DFT results

| Formula | Space group | Method | Remark | CBM effective mass [mₑ] |
|---|---|---|---|---|
| CoAlCl6 | C2 | HISS | doubtful | 3.94 |